HSE gives HfTi2CrC4 in C2/m, monoclinic a calculated electronic band gap of 0.00 eV.
PBEsol+U gives BaCrO4(110) in I4_1/amd, tetragonal (film 11.1 angstroms in thickness) (remark: doubtful: it includes the strain energy of another functional's geometry) a specific surface energy of 0.34 J m⁻².
SevenNet-l3i5 (machine-learned potential) gives the neutral O_{i} defect in Cu4BiP10 in R3m, rhombohedral (supercell size: 30 atoms, reference: pure elements) a defect formation energy of -1.39 eV.
HSE gives ZrNiAuAl(10-10) in P-3m1, trigonal (film 11.0 angstroms in thickness) (remark: doubtful: it includes the strain energy of another functional's geometry) a specific surface energy of 2.15 J m⁻².
BEEF-vdW gives the P_{S} defect (3-fold site) in Tl2Cu2ZrS4 in P-1, triclinic (1 in every 12 substituted) a substitution energy of 1.82 eV.
vdW-DF gives the neutral V_{Mg} defect (site 2 of 2) in Mg3Zn4O7 in C2, monoclinic (28-site supercell) a calculated width of the largest electronic gap close to EF of 2.126 eV and a calculated highest occupied to lowest unoccupied eigenvalue gap of 0.000 eV.
PBEsol+D3(BJ) gives In12Ga3SiN14 in I-4, tetragonal a maximum spin magnetic moment on a single atom of 0.146 Bohr magnetons.
Stillinger-Weber (force field) predicts that CdZn3S2Te2 in P3m1, trigonal has an elastic stiffness constant C44 of 28.14 GPa, a Hill-averaged Poisson ratio of 0.309, a polycrystalline longitudinal sound velocity of 4.914 km/s, a speed of sound (shear waves, polycrystal) of 2.581 km/s and an elastic Debye temperature θD of 292.5 K.